First-principles data

With r²SCAN molecular dynamics, we obtain for one impact of a neutral 25 eV Ar atom on Si(100)-(2×1), with one OH and one H on each dimer, and every OH on the same side of the row (incident along the normal, aimed at a point 0.1 Å from the highest Si atom, on a line that passes 0.97 Å from H 2.0 Å above the top and 0.73 Å from O 1.5 Å above the top, slab at 0 K, at the moment of the greatest force on the projectile) (remark: one trajectory, not a mean) a force on the projectile of 20.9 eV/Å, a distance from the projectile to the nearest O atom of 1.70 Å and a depth of the projectile (below the host's highest atom, negative above it) of -2.76 Å.